SevenNet-0 (machine-learned potential) run on 21R-SiC, uniaxial strain ε = +0.75% along [0001] finished: E_strained − E_unstrained = 0.712 meV per atom, uniaxial normal stress (compression negative) = 2.889 GPa
PET-MAD-S 1.6 (machine-learned potential) run on Na2Ag2SeTe in P4mm (remark: without LO-TO splitting) finished: highest Γ-point phonon frequency = 167 cm^-1